Computed values

compound & functional & remark & thermodynamic threshold energy at 0 K [eV] \\
\hline
gas-phase dissociative ionization e⁻ + GaMe3 → GaMe2⁺ + CH3 + 2 e⁻ & B2GP-PLYP-D3(BJ)//ωB97X-D3(BJ) & not checked against measurements & 9.05 \\
the gas-phase dissociative electron attachment e⁻ + AlH2Cl → AlH2 + Cl⁻ & ωB97M-V//ωB97X-D3(BJ) & not checked against measurements & 1.63 \\